Calculated properties

- SrNi2Sb2 in I4/mmm: r2SCAN+rVV10 crystal density 7.11 g/cm^3, signed distance to the hull of all other phases (positive above) 11 meV atom⁻¹, E_coh 4.04 eV atom⁻¹, DOS at EF 0.46 per eV per atom